First-principles data

Formula & Case & Theory & Remark & E$_{vac}$ − E$_{CBM}$ [eV] \\
\hline
BiSbSe3 & sheet, +1% biaxial strain in its plane & PBEsol & - & 5.16 \\
InS & two-dimensional crystal, in-plane uniaxial ε = +1.6%, ⊥ shortest lattice translation, other dimensions kept constant & PBEsol+D3(BJ) & - & 4.71 \\
SnSb$_{2}$Te$_{4}$ & two-dimensional crystal, in-plane ε$_{xx}$ = ε$_{yy}$ = +1.2% & PBE & - & 4.48 \\
ordered In$_{0.5}$Ga$_{0.5}$S & two-dimensional crystal & HSE06@PBE & doubtful & 4.14 \\
CaH$_{4}$ZnO$_{4}$ & two-dimensional crystal & rev-vdW-DF2 & - & 1.01 \\
GeSe & sheet, on the lattice of GeS & r2SCAN & - & 3.37 \\
TlI & two-dimensional crystal & r2SCAN & - & 2.26 \\
SnMg$_{2}$Se$_{6}$S & two-dimensional crystal & PBE+D3(BJ) & doubtful & 4.55 \\
CrSBr & two-dimensional crystal, in-plane uniaxial ε = +2.4%, ⊥ shortest lattice translation, other dimensions kept constant & WC & - & 5.61 \\
WSe$_{2}$ & two-dimensional crystal & HSE06 & - & 3.49 \\
GeSb$_{2}$Te$_{4}$ & two-dimensional crystal & PBE & doubtful & 4.26 \\
InSbSeTe$_{2}$ & two-dimensional crystal, fixed BiSbSeTe$_{2}$ cell & PBEsol & doubtful & 4.88 \\